Ca2Ir2Ga in #15 by r2SCAN => plasma frequency 2.67 eV, RMS Fermi velocity 3.37 ×10⁵ m/s, ρ0 × λ 25.6 ×10⁻¹⁶ Ω m², smallest principal plasma frequency 2.36 eV, Drude plasma energy (maximum over directions) 3.04 eV, ρλ along the most favorable axis 22.1 ×10⁻¹⁶ Ω m²
Li7Mg in #225 by r2SCAN => plasma frequency 6.22 eV, RMS Fermi velocity 8.01 ×10⁵ m/s, ρ0 × λ 11.3 ×10⁻¹⁶ Ω m²
Pd12Sn3As in #123 by r2SCAN => plasma frequency 2.29 eV, RMS Fermi velocity 3.86 ×10⁵ m/s, ρ0 × λ 37.8 ×10⁻¹⁶ Ω m², smallest principal plasma frequency 1.65 eV, Drude plasma energy (maximum over directions) 2.55 eV, ρλ along the most favorable axis 29.8 ×10⁻¹⁶ Ω m²
NbCrGe in #189 by r2SCAN => plasma frequency 1.95 eV, RMS Fermi velocity 1.61 ×10⁵ m/s, ρ0 × λ 27.6 ×10⁻¹⁶ Ω m², smallest principal plasma frequency 1.62 eV, Drude plasma energy (maximum over directions) 2.48 eV, ρλ along the most favorable axis 18.3 ×10⁻¹⁶ Ω m²
Y4CuIn3 in P4/mmm by r2SCAN => plasma frequency 3.31 eV, RMS Fermi velocity 4.15 ×10⁵ m/s, ρ0 × λ 21.0 ×10⁻¹⁶ Ω m², smallest principal plasma frequency 2.47 eV, Drude plasma energy (maximum over directions) 3.66 eV, ρλ along the most favorable axis 18.0 ×10⁻¹⁶ Ω m²
Pt2CuAl in #123 by r2SCAN => plasma frequency 4.31 eV, RMS Fermi velocity 7.42 ×10⁵ m/s, ρ0 × λ 20.5 ×10⁻¹⁶ Ω m², smallest principal plasma frequency 3.79 eV, Drude plasma energy (maximum over directions) 5.18 eV, ρλ along the most favorable axis 15.5 ×10⁻¹⁶ Ω m²
Ta5Al3 in C2/m by r2SCAN => plasma frequency 2.67 eV, RMS Fermi velocity 2.93 ×10⁵ m/s, ρ0 × λ 22.1 ×10⁻¹⁶ Ω m², smallest principal plasma frequency 2.16 eV, Drude plasma energy (maximum over directions) 3.46 eV, ρλ along the most favorable axis 14.9 ×10⁻¹⁶ Ω m²
ZrPdAl in #62 by r2SCAN => plasma frequency 2.61 eV, RMS Fermi velocity 2.70 ×10⁵ m/s, ρ0 × λ 21.1 ×10⁻¹⁶ Ω m², smallest principal plasma frequency 2.15 eV, Drude plasma energy (maximum over directions) 3.05 eV, ρλ along the most favorable axis 15.9 ×10⁻¹⁶ Ω m²
VPd3 in Pm-3m by r2SCAN => plasma frequency 3.67 eV, RMS Fermi velocity 2.76 ×10⁵ m/s, ρ0 × λ 11.2 ×10⁻¹⁶ Ω m²
Ca2Cu3Zn in #69 by r2SCAN => plasma frequency 5.74 eV, RMS Fermi velocity 7.48 ×10⁵ m/s, ρ0 × λ 11.9 ×10⁻¹⁶ Ω m², smallest principal plasma frequency 5.16 eV, Drude plasma energy (maximum over directions) 6.18 eV, ρλ along the most favorable axis 10.2 ×10⁻¹⁶ Ω m²
Ba2MgAg3Al4 in #115 by r2SCAN => plasma frequency 4.15 eV, RMS Fermi velocity 5.10 ×10⁵ m/s, ρ0 × λ 15.3 ×10⁻¹⁶ Ω m², smallest principal plasma frequency 3.33 eV, Drude plasma energy (maximum over directions) 4.51 eV, ρλ along the most favorable axis 12.3 ×10⁻¹⁶ Ω m²
MgIrAl in #189 by r2SCAN => plasma frequency 4.70 eV, RMS Fermi velocity 6.71 ×10⁵ m/s, ρ0 × λ 15.8 ×10⁻¹⁶ Ω m², smallest principal plasma frequency 4.51 eV, Drude plasma energy (maximum over directions) 5.06 eV, ρλ along the most favorable axis 12.6 ×10⁻¹⁶ Ω m²
Mn2Rh3Zn in Cmmm by r2SCAN => plasma frequency 2.34 eV, RMS Fermi velocity 2.15 ×10⁵ m/s, ρ0 × λ 22.0 ×10⁻¹⁶ Ω m², smallest principal plasma frequency 1.98 eV, Drude plasma energy (maximum over directions) 2.76 eV, ρλ along the most favorable axis 16.3 ×10⁻¹⁶ Ω m²
Rh3CuZn2 in #65 by r2SCAN => plasma frequency 5.05 eV, RMS Fermi velocity 3.50 ×10⁵ m/s, ρ0 × λ 8.42 ×10⁻¹⁶ Ω m², smallest principal plasma frequency 4.76 eV, Drude plasma energy (maximum over directions) 5.30 eV, ρλ along the most favorable axis 7.59 ×10⁻¹⁶ Ω m²
HfTi2Ni3PdAs4 in #6 by r2SCAN => plasma frequency 0.93 eV, RMS Fermi velocity 1.64 ×10⁵ m/s, ρ0 × λ 101 ×10⁻¹⁶ Ω m², smallest principal plasma frequency 0.63 eV, Drude plasma energy (maximum over directions) 1.13 eV, ρλ along the most favorable axis 64.3 ×10⁻¹⁶ Ω m²
LaNiN in P42/mmc by r2SCAN => plasma frequency 1.80 eV, RMS Fermi velocity 2.59 ×10⁵ m/s, ρ0 × λ 44.0 ×10⁻¹⁶ Ω m², smallest principal plasma frequency 1.67 eV, Drude plasma energy (maximum over directions) 2.05 eV, ρλ along the most favorable axis 37.9 ×10⁻¹⁶ Ω m²
Ca2MnSi2 in #12 by r2SCAN => plasma frequency 1.00 eV, RMS Fermi velocity 1.75 ×10⁵ m/s, ρ0 × λ 106 ×10⁻¹⁶ Ω m², smallest principal plasma frequency 0.63 eV, Drude plasma energy (maximum over directions) 1.48 eV, ρλ along the most favorable axis 61.1 ×10⁻¹⁶ Ω m²
CoAg2Zn5 in #139 by r2SCAN => plasma frequency 4.96 eV, RMS Fermi velocity 8.35 ×10⁵ m/s, ρ0 × λ 17.8 ×10⁻¹⁶ Ω m², smallest principal plasma frequency 3.95 eV, Drude plasma energy (maximum over directions) 5.39 eV, ρλ along the most favorable axis 15.5 ×10⁻¹⁶ Ω m²
Ba2Am(BO3)2 in #12 by r2SCAN => plasma frequency 0.50 eV, RMS Fermi velocity 1.31 ×10⁵ m/s, ρ0 × λ 363 ×10⁻¹⁶ Ω m², smallest principal plasma frequency 0.40 eV, Drude plasma energy (maximum over directions) 0.61 eV, ρλ along the most favorable axis 190 ×10⁻¹⁶ Ω m²
Dy4Ir7Ge6 in Im-3m by r2SCAN => plasma frequency 2.52 eV, RMS Fermi velocity 3.73 ×10⁵ m/s, ρ0 × λ 31.4 ×10⁻¹⁶ Ω m²
Sc4PtAl3 in #123 by r2SCAN => plasma frequency 3.28 eV, RMS Fermi velocity 4.71 ×10⁵ m/s, ρ0 × λ 22.4 ×10⁻¹⁶ Ω m², smallest principal plasma frequency 2.36 eV, Drude plasma energy (maximum over directions) 3.65 eV, ρλ along the most favorable axis 18.7 ×10⁻¹⁶ Ω m²
Li3Cu4NiO8 in #12 by r2SCAN+U => plasma frequency 1.78 eV, RMS Fermi velocity 1.96 ×10⁵ m/s, ρ0 × λ 34.4 ×10⁻¹⁶ Ω m², smallest principal plasma frequency 0.20 eV, Drude plasma energy (maximum over directions) 2.61 eV, ρλ along the most favorable axis 16.5 ×10⁻¹⁶ Ω m²
Cu2TiIn in #194 by r2SCAN => plasma frequency 3.02 eV, RMS Fermi velocity 3.65 ×10⁵ m/s, ρ0 × λ 20.4 ×10⁻¹⁶ Ω m², smallest principal plasma frequency 2.74 eV, Drude plasma energy (maximum over directions) 3.52 eV, ρλ along the most favorable axis 14.4 ×10⁻¹⁶ Ω m²
Ni13As2 in P-1 by r2SCAN => plasma frequency 3.19 eV, RMS Fermi velocity 1.97 ×10⁵ m/s, ρ0 × λ 12.8 ×10⁻¹⁶ Ω m², smallest principal plasma frequency 2.92 eV, Drude plasma energy (maximum over directions) 3.63 eV, ρλ along the most favorable axis 10.3 ×10⁻¹⁶ Ω m²
LaAu3Al2 in Cmcm by r2SCAN => plasma frequency 3.36 eV, RMS Fermi velocity 4.51 ×10⁵ m/s, ρ0 × λ 21.8 ×10⁻¹⁶ Ω m², smallest principal plasma frequency 2.97 eV, Drude plasma energy (maximum over directions) 3.58 eV, ρλ along the most favorable axis 18.8 ×10⁻¹⁶ Ω m²
CaYRh6B4 in #47 by r2SCAN => plasma frequency 3.66 eV, RMS Fermi velocity 4.24 ×10⁵ m/s, ρ0 × λ 17.6 ×10⁻¹⁶ Ω m², smallest principal plasma frequency 3.01 eV, Drude plasma energy (maximum over directions) 4.46 eV, ρλ along the most favorable axis 12.2 ×10⁻¹⁶ Ω m²
Sr2ZnSi in #11 by r2SCAN => plasma frequency 0.58 eV, RMS Fermi velocity 2.03 ×10⁵ m/s, ρ0 × λ 359 ×10⁻¹⁶ Ω m², smallest principal plasma frequency 0.37 eV, Drude plasma energy (maximum over directions) 0.70 eV, ρλ along the most favorable axis 262 ×10⁻¹⁶ Ω m²
Ca3Cu4Si4 in #71 by r2SCAN => plasma frequency 3.88 eV, RMS Fermi velocity 4.72 ×10⁵ m/s, ρ0 × λ 16.5 ×10⁻¹⁶ Ω m², smallest principal plasma frequency 3.56 eV, Drude plasma energy (maximum over directions) 4.37 eV, ρλ along the most favorable axis 13.4 ×10⁻¹⁶ Ω m²
Sr2PdZn4Ge3 in #115 by r2SCAN => plasma frequency 3.69 eV, RMS Fermi velocity 5.60 ×10⁵ m/s, ρ0 × λ 24.0 ×10⁻¹⁶ Ω m², smallest principal plasma frequency 2.70 eV, Drude plasma energy (maximum over directions) 4.10 eV, ρλ along the most favorable axis 20.2 ×10⁻¹⁶ Ω m²
HfNbAu in #129 by r2SCAN => plasma frequency 4.67 eV, RMS Fermi velocity 4.54 ×10⁵ m/s, ρ0 × λ 10.6 ×10⁻¹⁶ Ω m², smallest principal plasma frequency 3.71 eV, Drude plasma energy (maximum over directions) 5.08 eV, ρλ along the most favorable axis 8.70 ×10⁻¹⁶ Ω m²
CuAu6In2 in #136 by r2SCAN => plasma frequency 6.69 eV, RMS Fermi velocity 11.1 ×10⁵ m/s, ρ0 × λ 13.1 ×10⁻¹⁶ Ω m², smallest principal plasma frequency 6.67 eV, Drude plasma energy (maximum over directions) 6.73 eV, ρλ along the most favorable axis 12.9 ×10⁻¹⁶ Ω m²
Co3NiP2 in #26 by r2SCAN => plasma frequency 0.97 eV, RMS Fermi velocity 1.06 ×10⁵ m/s, ρ0 × λ 62.7 ×10⁻¹⁶ Ω m², smallest principal plasma frequency 0.92 eV, Drude plasma energy (maximum over directions) 1.02 eV, ρλ along the most favorable axis 53.0 ×10⁻¹⁶ Ω m²